First-principles data

Crystal, Method, Remark, Rate per path of descending the step by exchange (25 °C) [s⁻¹], Rate per path of descending the step by exchange (100 °C) [s⁻¹], Rate per path of descending the step by exchange (250 °C) [s⁻¹], Rate per path of descending the step by exchange (400 °C) [s⁻¹]
isolated Fe adatom on Ni(111) at an A step (square microfacet), transition-state theory on r2SCAN+rVV10 with RPBE's prefactor, "this method missed its lab check on barriers; the prefactor is assumed, and may be tenfold off", 150000, 4.3e+06, 1.9e+08, 1.6e+09
isolated Sn adatom on Hf(0001) at an A step (square microfacet), transition-state theory on r2SCAN+rVV10 with PBEsol's prefactor, "this method missed its lab check on barriers; the slab's magnetism may be an artefact; the prefactor is assumed, and may be tenfold off", 220000, 5.3e+06, 2e+08, 1.5e+09
one adsorbed manganese atom at a step with a triangular microfacet (B type) on the (111) surface of rhodium, transition-state theory on r2SCAN+rVV10 with PBEsol's prefactor, "this method missed its lab check on barriers; the slab's magnetism may be an artefact; the prefactor is assumed, and may be tenfold off", 1500, 110000, 1.3e+07, 1.9e+08
one adsorbed silver atom at a step with a triangular microfacet (B type) on the (111) surface of gold, transition-state theory on RPBE with r2SCAN+rVV10's prefactor, "the same calculation in r2SCAN+rVV10 missed its lab check on barriers; the prefactor is assumed, and may be tenfold off", 2e+06, 3e+07, 6.4e+08, 3.5e+09